Rb2NaMnF6 [I4/mmm, no. 139], (100) slab, film 8.8 angstroms in thickness / DFT-PBEsol / net spin moment: 0.40 μB/atom
Sr2AuCu3As4 [P-4m2] / BEEF-vdW / D(E) averaged from about 0.4 eV below to about 0.4 eV above E_F: 0.349 states/eV per atom
Pd6CuAl2 [Fmmm] / MS-B86bl / D(E) averaged from about 0.2 eV below to about 0.2 eV above E_F: 0.345 states/eV per atom
Pb7Se2Te5 [P-1], neutral Li interstitial, 28-atom cell / AM05 / calculated largest spacing between adjacent energy levels near the Fermi level: 0.518 eV / calculated HOMO-LUMO gap: 0.000 eV
Fe11Co2Pt2Ni [Pmm2], neutral Fe vacancy (next to 8 Fe), 32-atom cell / DFT-r2SCAN / D(E) averaged from about 0.4 eV below to about 0.4 eV above E_F: 0.643 states/eV per atom / spin polarisation near the Fermi level: -57.21 % / total spin moment per cell: 73.77 Bohr magnetons / maximum local spin moment: 3.208 Bohr magnetons
In4GaNAs4 [I-4, no. 82], neutral vacant In site, 30-atom cell, μ_i = μ_i(pure element) / MS0 (remark: doubtful: it includes the strain energy of another functional's geometry) / formation energy: 3.95 eV
LaRuRhAs2 [I-4m2, no. 119], neutral La-on-Ru antisite defect, 25-atom cell, μ_i = μ_i(pure element) / DFT-HSE06 (remark: doubtful: it includes the strain energy of another functional's geometry) / formation energy: 1.15 eV
Ba2Cu2CoO2Se2 [I4/mmm, no. 139] / DFT-HSE06 / net spin moment: 0.33 μB/atom